monoclinic O8Si3Zr [#12]; r2SCAN; effective mass of electrons 1.30 m0
hexagonal N2SiZn [#187], at a pressure of 12 GPa; PBE+D3(BJ); calculated bandgap energy 0.00 eV
monoclinic B4Fe5Mn2Ni [#6]; PET-OMat-S (machine-learned potential); bulk modulus K 160 GPa
Sb2Se2Te, nanosheet, under an in-plane biaxial strain of +3%; PBE; ionisation energy 5.68 eV
hexagonal LiMg2 [#194], under uniaxial strain of -1% in the [0001] direction; MEAM (force field); average volume per atom 21.5 Å³ per atom
hexagonal La2O3 [P-3m1], -1.5% biaxial strain in the (0001) plane; HSE06@PBE; calculated bandgap energy 5.78 eV [lab value: unstrained La2O3 (P-3m1): band gap = 5.7 eV]
Ga4Al4NP7 [Cm]; SevenNet-0 (machine-learned potential); heat of formation -0.48 eV per atom
rhombohedral AlGaIn2S6 [#146]; PBEsol; wavenumber of the lowest-lying optical phonon at the Brillouin zone centre (negative if imaginary) 67.71 cm^-1